Simulation summary

Ni9SiSb2 (P4/mmm), neutral Sb vacancy, 48-atom cell, from the pure elements / r2SCAN / E$_{form}$: 1.81 eV
Zr3Pd2Zn (P4mm), neutral Pd vacancy (14-fold site), 24-atom cell, from the pure elements / PBEsol / E$_{form}$: 2.22 eV
Ta$_{6}$PtSn (Pm$\bar{3}$, cubic), neutral Sn$_\text{Pt}$ defect, 32 atoms per supercell, pure elements as reference / HSE06 (remark: doubtful: it includes the strain energy of another functional's geometry) / E$_{form}$: 0.92 eV
Zr2Pt3S5Se5 (P3m1), neutral Zr vacancy (next to 6 S), 45-atom cell, from the pure elements / SOGGA (remark: doubtful: it includes the strain energy of another functional's geometry) / E$_{form}$: 8.08 eV
Zr4GaGeC2 (P-6m2), neutral Zr interstitial, 32-atom cell, from the pure elements / PBEsol (remark: doubtful) / E$_{form}$: 0.93 eV
Y2Pt3ZnGa4 (P-4m2), neutral Zn-on-Y antisite, 30-atom cell, from the pure elements / PBEsol / E$_{form}$: 3.40 eV
Hg$_{3}$Zn$_{3}$SeTe$_{5}$ (Pm, monoclinic), neutral Vac$_\text{Hg}$ defect (site 2 of 3), 24 atoms per supercell, pure elements as reference / LDA (remark: doubtful: it includes the strain energy of another functional's geometry) / E$_{form}$: 1.96 eV
AlB$_{3}$P$_{4}$ (R3m, rhombohedral), neutral B$_\text{P}$ defect (site 3 of 4), 32 atoms per supercell, pure elements as reference / LDA (remark: doubtful: it includes the strain energy of another functional's geometry) / E$_{form}$: 1.08 eV
Au$_{2}$Cu$_{4}$Sn$_{5}$Bi (P3m1, trigonal), neutral Vac$_\text{Cu}$ defect (next to 3 Bi, 2 Cu and 3 Sn), 36 atoms per supercell, pure elements as reference / SOGGA (remark: doubtful: it includes the strain energy of another functional's geometry) / E$_{form}$: 0.34 eV
V12AuGa3 (Pmmm), neutral Au-on-Ga antisite (site 1 of 2), 32-atom cell, from the pure elements / PET-OMat-S (machine-learned potential) / E$_{form}$: 0.27 eV
Pb$_{4}$S$_{2}$SeTe (R$\bar{3}$m, rhombohedral), neutral S$_\text{Se}$ defect, 32 atoms per supercell, pure elements as reference / HSE06 (remark: doubtful: it includes the strain energy of another functional's geometry) / E$_{form}$: 0.18 eV
IrAl$_{5}$ (I4/mcm, tetragonal), neutral H$_\text{i}$ defect, 24-site supercell, μ_Ir at the Ir-rich limit / r2SCAN / E$_{form}$: 0.12 eV
BaMg$_{4}$Ge$_{3}$ (P4/mmm, tetragonal), neutral Vac$_\text{Ge}$ defect (8-fold site), 32 atoms per supercell, pure elements as reference / PBEsol / E$_{form}$: 2.14 eV
Ge$_{8}$SSe$_{6}$Te (P1, triclinic), neutral Li$_\text{i}$ defect, 32 atoms per supercell, pure elements as reference / LDA (remark: doubtful: it includes the strain energy of another functional's geometry) / E$_{form}$: -0.18 eV
M-carbon (C) (C2/m, monoclinic), neutral Vac$_\text{C}$ defect (site 3 of 4), 32 atoms per supercell, pure elements as reference / MACE-MPA-0 (machine-learned potential) / E$_{form}$: 3.36 eV
Cu$_{2}$CdGeS$_{2}$Te$_{2}$ (Fmm2, orthorhombic), neutral S$_\text{i}$ defect, 32 atoms per supercell, pure elements as reference / PET-OMAD-S (machine-learned potential) / E$_{form}$: 1.06 eV
Nb$_{3}$MoS$_{7}$Se (R3m, rhombohedral), neutral Vac$_\text{Nb}$ defect (site 3 of 3), 36 atoms per supercell, pure elements as reference / r²SCAN+SOC (remark: doubtful: it includes the strain energy of another functional's geometry) / E$_{form}$: 6.03 eV
Pt$_{8}$PdAl$_{2}$ (P$\bar{1}$, triclinic), neutral Vac$_\text{Al}$ defect, 33 atoms per supercell, pure elements as reference / SOGGA (remark: doubtful: it includes the strain energy of another functional's geometry) / E$_{form}$: 3.80 eV
In2Ga4PAs5 (Cm), neutral As vacancy (site 2 of 5), 36-atom cell, from the pure elements / r2SCAN / E$_{form}$: 3.66 eV
CsPbBiCl$_{6}$ (P312, trigonal), neutral Cl$_\text{i}$ defect, 27 atoms per supercell, pure elements as reference / r2SCAN / E$_{form}$: 0.27 eV
SrMg$_{8}$Ir$_{4}$ (I4/mmm, tetragonal), neutral B$_\text{i}$ defect, 52 atoms per supercell, pure elements as reference / LAK (remark: doubtful: it includes the strain energy of another functional's geometry) / E$_{form}$: 0.64 eV
La$_{2}$Pd$_{3}$AuP$_{4}$ (P$\bar{4}$m2, tetragonal), neutral P$_\text{Au}$ defect, 40 atoms per supercell, pure elements as reference / vdW-DF3-opt2 (remark: doubtful: it includes the strain energy of another functional's geometry) / E$_{form}$: 1.01 eV
FeMn$_{2}$S$_{4}$ (Cm, monoclinic), neutral Vac$_\text{S}$ defect (site 3 of 3), 28 atoms per supercell, pure elements as reference / r2SCAN (remark: doubtful: it includes the strain energy of another functional's geometry) / E$_{form}$: 2.58 eV
AgCu$_{2}$VSe$_{4}$ (P$\bar{4}$2m, tetragonal), neutral Va$_\text{Ag}$ defect, 32 atoms per supercell, pure elements as reference / HSE06 (remark: doubtful: it includes the strain energy of another functional's geometry) / E$_{form}$: 1.09 eV